Calculated properties

Ir8Rh (I4/mmm), (100) surface, 4.1 Å film / r2SCAN / work function: 4.80 eV